Simulation summary

1. CrRh4Pt4 [I4/mmm]: DFT-r2SCAN calculated bandgap energy 0.00 eV
2. ScRe2O6 [P21/c]: DFT-r2SCAN absorptive part of the interband relative permittivity at 0.5 eV 17, absorptive part of the interband relative permittivity at 0.75 eV 13, absorptive part of the interband relative permittivity at 1 eV 14, absorptive part of the interband relative permittivity at 1.25 eV 12, absorptive part of the interband relative permittivity at 1.5 eV 10, absorptive part of the interband relative permittivity at 2 eV 6.2
3. NbV2Ga [P4/mmm]: DFT-r2SCAN small-sphere absorption in water over the 400–700 nm range 9.3 μm²/μm³, small-sphere absorption in water over the 700–1350 nm range 3.2 μm²/μm³
4. RbPbBr2Cl [I4/mcm]: r2SCAN+rVV10 mean atomic volume 37.1 Å^3/atom